Calculated properties

| Compound | Functional | Remark | Internuclear distance R(I-H) of the ruptured bond in the reaction product [Å] | MBO of the broken I–H bond in the product | new Ir–I bond length in the product [Å] | Ir-I Mayer BO (bond formed, product) | new Ir–H bond length in the product [Å] | Ir-H Mayer BO (bond formed, product) |
|---|---|---|---|---|---|---|---|---|
| vapor-phase conversion of IrCl(CO)$_3$ into IrHClI(CO)$_3$ via HI oxidative addition | ωB97X-D3(BJ) | the path may end in a higher isomer of the product | 4.31 | 0.13 | 2.72 | 0.56 | 1.60 | 0.76 |